Within r²SCAN+rVV10 on rev-vdW-DF2 geometries, an ordered monolayer of the phosphonic acid C18H39O3P (R-PO(OH)2 → RPO3* + H2, R = octadecyl) on bare Au(111) surface (molecular coverage 3.92 nm⁻², 2 per periodic cell) (remark: not checked against measurements; without the herringbone reconstruction) is found to have a reaction energy per molecule (from the uncoated surface and the gas, negative if favourable) of -0.25 eV and a work function of the uncoated surface of 5.30 eV. An ordered monolayer of the phosphonic acid C12H27O3P (R-PO(OH)2 → RPO3H* + ½ H2, R = dodecyl) on bare Al(111) (4.84 molecules per nm², 1 per cell) was studied in r²SCAN+rVV10 on rev-vdW-DF2 geometries (remark: not checked against measurements; a thicker slab binds a little more weakly), where its reaction energy per molecule (from the uncoated surface and the gas, negative if favourable) equals -3.42 eV. Within BEEF-vdW on rev-vdW-DF2 geometries, an ordered monolayer of the phosphonic acid C11H23O3P (R-PO(OH)2 → RPO3H* + ½ H2, R = undec-10-enyl) on bare (100) surface of TiN (molecular coverage 3.74 nm⁻², 1 per periodic cell) (remark: not checked against measurements) is found to have a reaction energy per molecule (from the uncoated surface and the gas, negative if favourable) of -3.27 eV and a work function of the uncoated surface of 3.15 eV. Within rev-vdW-DF2, an ordered monolayer of C6H6O (R-OH → RO* + H*, R = phenyl, H* on a surface anion) on bare (100) surface of MgO (molecular coverage 4.55 nm⁻², 2 per periodic cell) (remark: not checked against measurements; protons moved, so the layer isn't quite the equation's product) is found to have a reaction energy per molecule (from the uncoated surface and the gas, negative if favourable) of -1.03 eV and a reaction energy per area (from the uncoated surface and the gas, negative if favourable) of -4.7 eV/nm². An ordered monolayer of the aminosilane C8H21NSi (O-H* + R-SiMe2(NMe2) → O-SiMe2R* + HNMe2, R = butyl) on hydroxylated wurtzite ZnO(0001), with 5.6 bridging OH per nm² (molecular coverage 2.22 nm⁻², 2 per periodic cell) was studied in optB88-vdW on rev-vdW-DF2 geometries (remark: not checked against measurements; the polar slab has an unscreened field), where its reaction energy per molecule (from the uncoated surface and the gas, negative if favourable) equals -1.32 eV. Within r²SCAN+rVV10 on rev-vdW-DF2 geometries, an ordered monolayer of the carboxylic acid C9H18O2 (R-COOH → RCOO* + H*, R = octyl, H* on a surface anion) on bare (10-10) surface of GaN (molecular coverage 2.43 nm⁻², 2 per periodic cell) (remark: not checked against measurements) is found to have a reaction energy per molecule (from the uncoated surface and the gas, negative if favourable) of -4.27 eV. Within r²SCAN+rVV10 on rev-vdW-DF2 geometries, an ordered monolayer of the thiol C11H22S (R-SH → RS* + H*, R = undec-10-enyl, H* on a surface anion) on pristine (-111) facet of monoclinic-phase ZrO2 (molecular coverage 2.25 nm⁻², 1 per periodic cell) (remark: not checked against measurements) is found to have a reaction energy per molecule (from the uncoated surface and the gas, negative if favourable) of -2.52 eV. Within BEEF-vdW on rev-vdW-DF2 geometries, an ordered monolayer of the amine C6H7N (R-NH2 → RNH2*, R = phenyl) on unpassivated (110) face of rutile-structured TiO2 (molecular coverage 2.61 nm⁻², 1 per periodic cell) (remark: not checked against measurements; sensitive to the slab's thickness) is found to have a reaction energy per molecule (from the uncoated surface and the gas, negative if favourable) of -1.15 eV.